{"formula": "EuCu5", "sg": "P6/mmm", "xc": "r2SCAN+U", "mean spins with what they induce (Eu) [μB]": 7.42}
{"formula": "monoclinic Hf4NiS8", "sg": "C2/m", "xc": "r2SCAN", "sizes of spin moments (with spin-orbit coupling, Ni) [μB]": 0.71}
{"formula": "orthorhombic IrNbTa2", "sg": "Ama2", "xc": "r2SCAN", "resistivity times mean free path along worst axis [×10⁻¹⁶ Ω m²]": 17.7}
{"formula": "rhombohedral BaInIrSn", "sg": "R3m", "xc": "r2SCAN", "formation energy [eV per atom]": -0.5}